DFT results

crystal	system	theory	remark	adsorption energy difference from the bare surface (positive if weaker) [eV]
Rh(CH2CHCH2)2 on the (111) surface of rhodium precovered with 3.8 iodine atoms per nm²	in-plane cell area 1.57 nm²	optB88-vdW//rev-vdW-DF2	the same calculation in rev-vdW-DF2 missed its lab check on clean surfaces; the clean surface was searched harder than the layer; the clean surface's cell may differ in width	0.58